{"compound": "Pt adatom on freestanding pristine 1H-WSe2 monolayer, biaxially stretched by 4%", "method": "HSE06+rVV10 on r2SCAN+rVV10 geometries", "remark": "not checked against measurements; the top is a crossing of two electronic states; assumes that the spin changes freely", "barrier to pass through the sheet from its deepest site [eV]": 1.17}
{"compound": "Ga adatom on free-standing 1L 1H-MoTe2 with one V_Mo point defect", "method": "rev-vdW-DF2 on r2SCAN+rVV10 geometries", "remark": "not checked against measurements; the highest hop lies on one face, not in the crossing; assumes that the spin changes freely; leaving the opening costs more", "barrier to pass through the sheet from its deepest site [eV]": 1.67}
{"compound": "one Sr atom on defect-free freestanding single-layer 1H-MoS2", "method": "HSE06+rVV10 on r2SCAN+rVV10 geometries", "remark": "not checked against measurements; assumes that the spin changes freely", "barrier to pass through the sheet from its deepest site [eV]": 8.39}
{"compound": "one Pt atom on free-standing monolayer 1H-TaS2 with one Ta vacancy", "method": "RPBE on rev-vdW-DF2 geometries", "remark": "not checked against measurements; leaving the opening costs more", "barrier to pass through the sheet from its deepest site [eV]": 0.27}